Simulation summary

Task: estimate the GGA-PBEsol result for GaAl3Sb4 [P-4m2].
Answer: cell volume per atom 29.2 Å³ per atom

Q: What does r2SCAN+rVV10 give for Sr3PbO4 [I4mm]?
A: The cell volume per atom is 16.9 Å³ per atom.

Q: What does r²SCAN give for sinoite (disilicon dinitride oxide)?
A: The lowest Γ-point phonon frequency excluding acoustic modes (imaginary reported as negative) is 184.9 1/cm, the κ<sub>l</sub>,avg (300 K) is 93.28 W/(m K) and the average κ<sub>L</sub> at room temperature (isotopically pure) is 94.88 W/(m K).

Q: What does GW (G0W0 from HSE06) give for Al<sub>2</sub>Se<sub>5</sub> [I4/m] (ε = +2% along [100], all other strain components zero)?
A: The theoretical band gap is 2.75 eV.